Calculated properties

When TaAl3 (phase not stated) is measured, the work function is 3 eV (1500 K, approximate). When the (111) surface of TaAl3 (space group Pm-3m) is calculated with DFT (r2SCAN), the work function is 4.45 eV.
We ran DFT (r2SCAN) on the (001) surface of Mg2Ir (space group I4/mmm) and found that its work function is 3.15 eV.
When Ca3Ga2O6 (space group Pc) is calculated with hybrid DFT (HSE06), the net spin moment is 0.00 Bohr magnetons per atom.
We ran DFT (r2SCAN) on tetragonal Ca1 In1 (space group I4/mmm, No. 139) and found that its degree of elongation of the equilibrium particle shape is 1, its equilibrium morphology flatness is 1.006, its fraction of the Wulff shape covered by the predominant {hkl} family is 52 %, its weighted surface energy of the Wulff shape is 0.70 J/m², its formation energy at a particle size of 5 nm is -0.428 eV per atom and its Wulff shape sphericity Ψ is 0.94.
We ran HSEsol on tetragonal ordered AgMg2In0.125Ga0.875Te4 (space group I-42m, No. 121) and found that its calculated fundamental gap including spin–orbit effects is 1.86 eV, its mass density is 4.87 g/cm^3 and its energy above the lowest-energy combination of other phases is 12 meV/atom.
We ran r²SCAN+rVV10 on tetragonal Br5 Rb2 Sb1 (space group I4mm, No. 107) and found that its volume per atom is 36.5 Å³ per atom.
We ran DFT (r2SCAN) on the (011) surface of monoclinic H1 Na2 O5 P1 Zn1 (space group P21/c, No. 14) and found that its surface formation energy is 0.57 J/m².
When the (021) surface of YPdSn2 (space group Cmcm) is calculated with DFT (r2SCAN), the surface formation energy is 0.74 J/m².
When an interstitial F atom (F_i) in trigonal C3 Hf2 Ti1 (space group P-3m1, No. 164) is calculated with DFT (r2SCAN), the net spin moment change of the simulation cell after inserting one fluorine atom is 0.00 Bohr magnetons.
We ran a learned potential, on slabs that it relaxed and DFT didn't on Ca2CrNbO6 (space group P21/c) and found that its ⟨γ⟩_Wulff (MLIP-relaxed slabs, not DFT-relaxed) is 1.63 J/m², its fractional contribution of the dominant facet family to the Wulff surface area, using MLFF-relaxed rather than DFT-relaxed slabs is 21 %, its equilibrium morphology flatness from MLFF-optimised slabs without DFT re-optimisation is 1.02, its Wulff shape elongation (MLIP-relaxed slabs, no DFT relaxation) is 1 and its Wulff shape sphericity (MLIP-relaxed slabs, no DFT relaxation) is 0.947.
We ran r²SCAN+rVV10 on the (110) surface of orthorhombic Hf1 Rh3 Zr2 (space group Immm, No. 71) and found that its surface formation energy is 2.22 J/m².
We ran DFT (r2SCAN) on the (11-20) surface of rhombohedral ordered Mg0.5Zn0.5Te0.5Se0.5 (space group R3m, No. 160) and found that its surface formation energy is 0.42 J/m².
When tetragonal He1 Mo54 (space group P-4m2, No. 115) (ISPIN = 1) is calculated with DFT (r2SCAN), the volume per atom is 15.4 Å³ per atom.
We ran DFT (r2SCAN) on the (10-11) surface of hexagonal Hf1 Re1 Si1 (space group P-62m, No. 189) and found that its surface formation energy is 3.02 J/m².
We ran DFT (r2SCAN) on the (001) surface of orthorhombic O6 Sr1 Ta2 (space group Pnma, No. 62) (remark: perhaps lowered by a distortion) and found that its surface formation energy is 0.98 J/m².
We ran DFT (PBEsol) on Zr2InN (space group P63/mmc) and found that its net spin moment is 0.00 Bohr magnetons per atom.
When orthorhombic Ca1 Ga3 La1 O7 (space group Cmm2, No. 35) is calculated with DFT (r2SCAN), the high-frequency dielectric constant ε_∞ is 3.46, the lowest optical phonon frequency ω_opt(Γ) is -26 cm⁻¹ and the highest zone-centre phonon wavenumber with the longitudinal-optical (LO) correction is 807 cm⁻¹.
When orthorhombic Al1 Fe1 Si2 (space group Cmcm, No. 63) is calculated with DFT (PBEsol), the volume per atom is 12.8 Å³ per atom.
We ran DFT (r2SCAN) on monoclinic Ga1 Ge2 Li5 O8 (space group Pc, No. 7) and found that its mass density is 3.73 g/cm^3, its energy above the lowest-energy combination of other phases is 12 meV/atom and its cohesive energy (E_coh) is 4.72 eV per atom.
We ran DFT (r2SCAN) on the (10-10) surface of epsilon-NbN and found that its surface formation energy is 1.61 J/m².
When hexagonal Hf3 Se2 (space group P63/mmc, No. 194) is calculated with DFT (r2SCAN), the mass density is 11.37 g/cm^3, the energy above the lowest-energy combination of other phases is 0 meV/atom, the cohesive energy (E_coh) is 5.92 eV per atom and the electronic density of states at the Fermi level N(E_F) is 0.21 per eV per atom.
We ran DFT (r2SCAN) on triclinic In5 Sb3 Sn1 Te1 (space group P1, No. 1) and found that its volume per atom is 35.8 Å³ per atom.
We ran DFT (r2SCAN) on orthorhombic O4 V1 W1 (space group Pbcn, No. 60) (remark: the magnetic order is undecided) and found that its maximum local magnetic moment is 1.67 Bohr magnetons, its μ_0M is 0.00 T, its spin polarization ratio at the Fermi energy (absolute value) is 0.00 % and its ferromagnetic stabilization energy relative to the lowest competing magnetic order is -16 meV per magnetic atom.
When trigonal Au1 Cd3 (space group P-3c1, No. 165) is calculated with r²SCAN+rVV10, the net spin moment is 0.00 Bohr magnetons per atom.